Simulation summary

With MACE-MPA-0 (machine-learned potential), we obtain for La2LiCuSi2 [P-6m2] a bulk modulus B0 of 56 GPa.
Calculations on Heusler FeCo2Ge [Fm-3m, no. 225] (uniaxially strained by -0.8% along [111]) with DFT-r2SCAN yield an average volume per atom of 11.5 Å^3/atom.